DFT results

a-InGaZnO4 (low density, 4.75 g/cc), O atom (bonded to 3 In and 1 Ga; 3.66 Å from the defect) at an O vacancy holding one H (charge -1; as H on metal; the missing O was bonded to 1 In, 1 Ga and 1 Zn; nearest metals Zn at 1.6 Å, Ga at 2.0 Å, In at 2.5 Å, Ga at 3.2 Å and Zn at 3.7 Å) | LAK on r²SCAN geometries (remark: such values missed their lab check; a learned potential made the glass; metals trap two of the electrons, and in HSE06 such forms are almost never as stable as charge +1; the sign means little, as η is near 1) | C_Q (e²qQ/h) of ¹⁷O: 2.29 MHz